Calculated properties

With HISS, we obtain for the orthorhombic Cu2SiSe3(100) surface (No. 36) (film thickness 11.5 Å) a valence band maximum below the vacuum level of 5.89 eV. With r2SCAN meta-GGA, we obtain for the monoclinic TaIrO4(100) surface (No. 12) (film thickness 11.9 Å) a valence band maximum below the vacuum level of 6.55 eV. With HSE12s, we obtain for the tetragonal CaMgGe(100) surface (No. 129) (film thickness 13.1 Å) a valence band maximum below the vacuum level of 3.40 eV. With HSE12, we obtain for the monoclinic CuIrS2(110) surface (No. 11) (film thickness 12.2 Å) a valence band maximum below the vacuum level of 6.11 eV. Calculations on a (100) film of SrTeO4 (about 8 Å thick) with r2SCAN meta-GGA yield a valence band maximum below the vacuum level of 6.71 eV. With r2SCAN meta-GGA, we obtain for the α-Mg2C3(001) surface (film thickness 3.7 Å) a valence band maximum below the vacuum level of 3.97 eV. With HSE06 hybrid DFT, we obtain for the (010) surface of AgGaS2 (Pna21) (4.0 Å film) a valence band maximum below the vacuum level of 6.84 eV. With HSE03, we obtain for the orthorhombic Sc2TiO5(001) surface (No. 63) (film thickness 5.0 Å) a valence band maximum below the vacuum level of 5.75 eV. Calculations on the orthorhombic ZnInNO(100) surface (No. 29) (film thickness 11.7 Å) with HSE06 hybrid DFT yield a valence band maximum below the vacuum level of 5.94 eV. Calculations on the monoclinic In3NAsSb(010) surface (No. 8) (film thickness 8.2 Å) with r2SCAN meta-GGA yield a valence band maximum below the vacuum level of 5.07 eV. Calculations on the rhombohedral MgHfO3(10-11) surface (No. 148) (film thickness 4.4 Å) with HSEsol yield a valence band maximum below the vacuum level of 6.58 eV. Calculations on the hexagonal YbAuSb(10-10) surface (No. 186) (film thickness 8.1 Å) with SCAN+rVV10 (remark: 4f levels left out) yield a valence band maximum below the vacuum level of 4.47 eV. With DFT (PBEsol), we obtain for the monoclinic CsMgInAs2(010) surface (No. 12) (film thickness 8.8 Å) a valence band maximum below the vacuum level of 3.74 eV. With HSE06 hybrid DFT, we obtain for the (001) surface of GaP (P42/mnm) (7.7 Å film) a valence band maximum below the vacuum level of 5.98 eV. In the lab, GaP (F-43m) shows an ionisation energy of 6.05 eV. Calculations on a 2D sheet of hexagonal PtTe2 (No. 186) (1-layer) with SG4 yield a valence band maximum below the vacuum level of 4.56 eV. With r2SCAN meta-GGA, we obtain for the tetragonal Na4InBr5(100) surface (No. 87) (film thickness 14.4 Å) a valence band maximum below the vacuum level of 4.21 eV.